Calculations on Ba<sub>5</sub>YO<sub>6</sub> (C2/m) with DFT (r2SCAN) yield a shear modulus of 42 GPa and a Young's modulus of 107 GPa.
With DFT (r2SCAN), we obtain for LiScIrSb (F-43m) a shear modulus of 69 GPa and a Young's modulus of 177 GPa.
Calculations on AgCdGaSiP<sub>2</sub>S<sub>2</sub> (P-42<sub>1</sub>m) with DFT (r2SCAN) yield a shear modulus of 27 GPa and a Young's modulus of 72 GPa.
Calculations on Ag<sub>2</sub>ZnSiO<sub>4</sub> (Pc) with DFT (r2SCAN) yield a shear modulus of 18 GPa and a Young's modulus of 52 GPa.
Calculations on W2CuGaAl4 (P2221) with DFT (r2SCAN) yield a shear modulus of 114 GPa and a Young's modulus of 278 GPa.
With DFT (r2SCAN), we obtain for Mo<sub>3</sub>Fe<sub>2</sub>GaN (Fd-3m) a shear modulus of 135 GPa and a Young's modulus of 343 GPa.
With DFT (r2SCAN), we obtain for CuZnAuSiTe<sub>4</sub> (I-4) a shear modulus of 24 GPa and a Young's modulus of 62 GPa.
With r²SCAN+rVV10, we obtain for Mg<sub>7</sub>Sn<sub>2</sub>Sb<sub>2</sub> (R-3m) a shear modulus of 24 GPa and a Young's modulus of 62 GPa.
With DFT (r2SCAN), we obtain for LiNi<sub>6</sub>RhH<sub>10</sub> (Cmmm) a shear modulus of 61 GPa and a Young's modulus of 159 GPa.
With DFT (r2SCAN), we obtain for AgFe<sub>2</sub>Se<sub>3</sub> (Pnma) a shear modulus of 14 GPa and a Young's modulus of 39 GPa.
With DFT (r2SCAN), we obtain for NaY<sub>3</sub>Se<sub>4</sub> (Pm-3m) a shear modulus of 43 GPa and a Young's modulus of 109 GPa.
With DFT (r2SCAN), we obtain for Sc<sub>2</sub>Ti<sub>3</sub>B<sub>10</sub> (P6/mmm) a shear modulus of 245 GPa and a Young's modulus of 544 GPa.
Calculations on Sc2IrZn (Fm-3m) with DFT (PBEsol) yield a shear modulus of 48 GPa and a Young's modulus of 129 GPa.
With DFT (r2SCAN), we obtain for Ca<sub>2</sub>Y<sub>6</sub>BiSe<sub>7</sub> (Fm-3m) a shear modulus of 44 GPa and a Young's modulus of 110 GPa.
With DFT (r2SCAN), we obtain for MgZn4InAlO8 (Pm) a shear modulus of 54 GPa and a Young's modulus of 146 GPa.
With DFT (r2SCAN), we obtain for Ta<sub>3</sub>Cr<sub>8</sub>Al (P3m1) a shear modulus of 93 GPa and a Young's modulus of 246 GPa.
Calculations on Ba<sub>8</sub>Fe<sub>7</sub>GaSi<sub>4</sub>O<sub>28</sub> (P2) with r²SCAN+U yield a shear modulus of 37 GPa and a Young's modulus of 97 GPa.
With r²SCAN+rVV10, we obtain for AgPb<sub>3</sub> (P4/mmm) a shear modulus of 13 GPa and a Young's modulus of 35 GPa.
Calculations on Cu<sub>3</sub>CdO<sub>4</sub> (Pm-3n) with r²SCAN+U yield a shear modulus of 52 GPa and a Young's modulus of 143 GPa.
Calculations on ZnAl<sub>3</sub>SiN<sub>5</sub> (Cm) with DFT (r2SCAN) yield a shear modulus of 126 GPa and a Young's modulus of 315 GPa.
With DFT (r2SCAN), we obtain for LaGaC3 (P6/mmm) a shear modulus of 81 GPa and a Young's modulus of 201 GPa.
With DFT (r2SCAN), we obtain for FeSi-type RhGe a shear modulus of 52 GPa and a Young's modulus of 133 GPa.
Calculations on Pd<sub>3</sub>SnO<sub>8</sub> (P2/m) with DFT (r2SCAN) yield a shear modulus of 59 GPa and a Young's modulus of 152 GPa.
Calculations on Mn<sub>2</sub>W<sub>3</sub>O<sub>8</sub> (P6<sub>3</sub>mc) with r²SCAN+U yield a shear modulus of 65 GPa and a Young's modulus of 173 GPa.
Calculations on Ba<sub>2</sub>CuO<sub>3</sub> (Cmcm) with r²SCAN+U yield a shear modulus of 40 GPa and a Young's modulus of 105 GPa.
With DFT (r2SCAN), we obtain for Ca<sub>2</sub>Pd<sub>6</sub>B (Fm-3m) a shear modulus of 48 GPa and a Young's modulus of 128 GPa.
With DFT (r2SCAN), we obtain for W<sub>7</sub>N (I4/m) a shear modulus of 138 GPa and a Young's modulus of 359 GPa.
Calculations on Sr5As4 (Cmce) with r²SCAN+rVV10 yield a shear modulus of 26 GPa and a Young's modulus of 65 GPa.
With DFT (r2SCAN), we obtain for LiY<sub>2</sub>O<sub>3</sub> (Immm) a shear modulus of 100 GPa and a Young's modulus of 248 GPa.
Calculations on Re<sub>8</sub>OsPt (P-3m1) with DFT (r2SCAN) yield a shear modulus of 216 GPa and a Young's modulus of 544 GPa.
Calculations on spinel MgRh<sub>2</sub>O<sub>4</sub> with DFT (r2SCAN) yield a shear modulus of 58 GPa and a Young's modulus of 157 GPa.
Calculations on Te2Se4 (P-1) with r²SCAN+rVV10 yield a shear modulus of 11 GPa and a Young's modulus of 26 GPa.